DFT results

DD-PBE0 on HSE06 geometries predicts that Zn on a lattice site next to Zn on a lattice site in diamond cubic elemental silicon (charge -1, spin 1/2, about C2h symmetry, nucleus: Si with 4 Si at 2.33 to 2.36 Å, 2.33 Å from the atom with the most spin, mean of 4 alike) (remark: probably depends on the cell's size) has a spin density integrated over the atom's Voronoi cell of 0.005 electrons.